Calculated properties

compound & case & theory & minimum Si–Si bond length [Å] & largest bonded Si–Si distance [Å] & Si(surface)-N(adsorbate) bond distance [Å] \\
\hline
p(2×2) asymmetric-dimer reconstruction of clean Si(100) & surface Si atom (bonded to 3 Si, and to N of the adsorbate; 0.3 Å below the adsorbate-free surface's top heavy atom; one of 2 alike) beside intact adsorbed Al(NMe2)3, θ = 0.85 nm⁻² & r2SCAN+rVV10 & 2.36 & 2.41 & 1.89 \\